Task: estimate the r2SCAN+rVV10 result for HgGa2I2 [R-3m].
Answer: V_zz at the Hg nucleus 18.5 ×10²¹ V/m², asymmetry parameter of the electric field gradient at Hg 0.00, Hg NQCC (absolute value) 173 MHz and highest-frequency Hg NQR line 86.6 MHz

Q: What does r2SCAN+rVV10 give for BiI2Br [C2/m]?
A: The √⟨u_a²⟩ of Bi at 298 K is 0.147 Å, the b-axis RMS displacement of Bi at 298 K is 0.142 Å, the rms vibrational amplitude of bismuth in the c direction at 298 K is 0.155 Å, the √⟨u_a²⟩ of I at 298 K is 0.167 Å, the b-axis RMS displacement of I at 298 K is 0.183 Å and the rms vibrational amplitude of iodine in the c direction at 298 K is 0.152 Å.

Task: estimate the r2SCAN+U+rVV10 result for triclinic CuEuK2Cl6 [P-1].
Answer: energy above the hull (EAH) 38 meV atom⁻¹, density of states at the Fermi level 0.41 per eV per atom, unenhanced Sommerfeld coefficient γ 9.6 mJ/(mol K²) and density 3.19 g/cc

Task: estimate the r2SCAN with HSE06 band edges result for niobium on the tungsten site in tetragonal WBaO4 (under the most favorable growth conditions for the defect).
Answer: energy of defect formation with the Fermi level at the gap centre 0.59 eV

Q: What does r2SCAN+rVV10 give for the Mössbauer hyperfine parameters of 189Os in triclinic OsLa6Cl10 [P-1]?
A: The quadrupole coupling eQV_zz at the Os site is 62.99 mm/s, the V_zz at the Os nucleus is 88.4 ×10²¹ V/m² and the asymmetry parameter of the electric field gradient at Os is 0.19.

Q: What does G₀W₀@HSE06 give for Ruddlesden–Popper Sr3Ti2O7 [I4/mmm] (on the r2SCAN structure)?
A: The computed smallest valence-to-conduction band separation at the same k-point is 4.36 eV.

Q: What does r2SCAN+rVV10 give for monoclinic C9H21AuBr5P [Cc]?
A: The V_zz at the Au nucleus is 16.3 ×10²¹ V/m², the asymmetry parameter of the electric field gradient at Au is 0.12, the Au NQCC (absolute value) is 215 MHz and the highest-frequency Au NQR line is 108 MHz.

Q: What does r2SCAN with spin–orbit coupling give for tetragonal Zn2VTi [P4/mmm]?
A: The magnetocrystalline anisotropy K is 0.052 MJ/m³ and the E_MCA is 0.019 meV per magnetic atom.

Task: estimate the r2SCAN+rVV10 with HSE06 band edges result for fluorine on the oxygen site in tetragonal AgK5O2S [P4/mmm] (under the most favorable growth conditions for the defect).
Answer: energy of defect formation with the Fermi level at the gap centre 1.39 eV

Task: estimate the r2SCAN with spin–orbit coupling result for CrFeNi2 [I4/mmm].
Answer: magnetocrystalline anisotropy K 0.21 MJ/m³ and E_MCA 0.030 meV per magnetic atom

Task: estimate the HSE06 with spin–orbit coupling result for rhombohedral InScSe2 [R-3m].
Answer: thermoelectric power of the undoped crystal parallel to the a axis at 300 K 270 μV/K, thermoelectric power of the undoped crystal parallel to the a axis at 600 K 78 μV/K, thermoelectric power of the undoped crystal parallel to the a axis at 900 K 15 μV/K and Seebeck coefficient S_c of the undoped material at 300 K 585 μV/K

Task: estimate the r2SCAN with spin–orbit coupling result for Nb6MnRu [I4/mmm].
Answer: orbital moment per Mn atom (M ∥ c) 0.008 Bohr magnetons and μ_orb of Mn (spins ∥ a) 0.007 Bohr magnetons